First-principles data

We ran r²SCAN+D3(BJ) on monoclinic Bi₂S₂Se [#12] and found that its unit cell dimension a is 7.038 Å, its lattice constant b is 4.063 Å, its length of lattice vector c is 9.765 Å, its mass density is 6.874 g/cm3, its mean NN distance is 2.798 Å and its mean interatomic distance between bismuth and its 6 nearest neighbouring atoms is 2.898 Å.
When trigonal BiSrAsO₆ [#149] (+1.2% isotropic strain within the (0001) plane) is calculated with PET-OMAD-S (machine-learned potential), the strain-induced change in total energy is 3.185 meV per atom and the mean in-plane normal stress in the tension-positive convention is 2.949 GPa.
We ran PET-OMat-S (machine-learned potential) on rhombohedral Hg₂Cd₃SeTe₄ [#160] and found that its cell volume per atom is 35.3 Å3/atom.
We ran BEEF-vdW on BaAgZnAl2 [Imm2] and found that its cell volume per atom is 24.0 Å3/atom.
When rhombohedral SnAuCu [#166] is calculated with PET-MAD-S 1.6 (machine-learned potential), the Voigt–Reuss–Hill shear modulus is 18.16 GPa, the aggregate Young's modulus Y (VRH) is 51.13 GPa, the C11 is 132.6 GPa, the C12 is 76.85 GPa, the C13 is 69.80 GPa and the C33 is 130.7 GPa.
We ran DFT (r2SCAN) on CdZrIrNi [F-43m] and found that its cell volume per atom is 16.3 Å3/atom.
We ran DFT (r2SCAN) on cubic PtCr₂ [#227] (remark: without LO-TO splitting) and found that its highest optical phonon frequency at Γ is 285 cm⁻¹.
When monoclinic Pt₂Sn₂S₇Te [#8] is calculated with DFT (PBEsol), the cell volume per atom is 22.8 Å3/atom.
We ran DFT (PBEsol) on tetragonal InPt₂MgBa [#119] (in the BaMgPt₂Al lattice) and found that its D(E) averaged from about 0.2 eV below to about 0.2 eV above EF is 0.458 states/eV per atom, its intraband plasma frequency ωp (isotropic average) is 4.798 eV, its unscreened plasma energy in the basal plane is 4.889 eV, its c-axis unscreened plasma energy is 4.613 eV, its orientationally averaged ρλ figure of merit is 14.21 10⁻¹⁶ Ω m² and its in-plane ρλ product is 13.26 10⁻¹⁶ Ω m².
We ran SevenNet-0 (machine-learned potential) on rhombohedral Cd₃Mg₂Se₃Te₂ [#160] (-1.2% uniaxial deformation along [0001]) and found that its lowest q = 0 optical phonon frequency ν_opt (minus sign if imaginary) is 22.93 cm⁻¹.
When trigonal ScHgRbF₆ [#149] is calculated with N12, the cell volume per atom is 19.3 Å3/atom.
We ran DFT (PBEsol) on A15 vanadium-gallium (-3% isotropic strain within the (001) plane) and found that its cell volume per atom is 12.9 Å3/atom.
We ran DFT (PBEsol) on rhombohedral Al₃FeTiZr [#160] and found that its C13 is 74.53 GPa, its C33 is 240.4 GPa, its C44 is 88.25 GPa, its max. atomic spin moment ms is 1.533 μ_B, its Hill-averaged Poisson ratio is 0.224 and its longitudinal acoustic velocity (polycrystalline average) is 7.021 km s⁻¹.
We ran DFT (PBEsol) on cubic AlCo₂Ti [#225] (in the TiAg₂Al lattice) and found that its D(E) averaged from about 0.2 eV below to about 0.2 eV above EF is 0.572 states/eV per atom, its mean Fermi velocity ⟨vF⟩ is 3.039 10⁵ m/s, its spin polarization P close to the Fermi level is 42.02 % and its max. atomic spin moment ms is 0.856 μ_B.
We ran SCAN+rVV10 on rhombohedral ZrSiC₂ [#160] and found that its average electron effective mass is 0.51 m_0.
We ran MACE-MPA-0 (machine-learned potential) on rhombohedral ScInO₂ [#166] and found that its Voigt–Reuss–Hill shear modulus is 37.55 GPa, its aggregate Young's modulus Y (VRH) is 99.31 GPa, its C11 is 145.5 GPa, its C12 is 50.93 GPa, its C13 is 64.58 GPa and its C33 is 201.0 GPa.
When rhombohedral MoTi₃C₄ [#166] is calculated with SevenNet-0 (machine-learned potential), the lowest q = 0 optical phonon frequency ν_opt (minus sign if imaginary) is 65.36 cm⁻¹.
When monoclinic CuLi₅O₄ [#12] is calculated with PBEsol+U, the average electron effective mass is 1.06 m_0.
When dolomite CaMgC2O6 [R-3] is calculated with hybrid DFT (HSE06), the theoretical smallest valence-to-conduction band gap at the same k-point is 7.635 eV.
When orthorhombic InScY₂N₄ [#47] is calculated with DD-r²SCANH, the theoretical smallest valence-to-conduction band gap at the same k-point is 1.834 eV.
When tetragonal Ta₂Nb₂GeSi [#99] is calculated with r²SCAN+SOC, the cell volume per atom is 16.9 Å3/atom.
We ran TASK on orthorhombic Zn₄SeTe₃ [#38] and found that its direction-averaged hole mass mh (harmonic mean) is 0.292 m_0.
When rhombohedral Cd₄S₂SeTe [#160] (+0.75% uniaxial deformation along [1-100]) is calculated with DFT (r2SCAN) (remark: without LO-TO splitting), the highest optical phonon frequency at Γ is 287 cm⁻¹.
When trigonal Zr₃HfCN₃ [#156] is calculated with r²SCAN+SOC, the ΔHf is -1.63 eV atom⁻¹.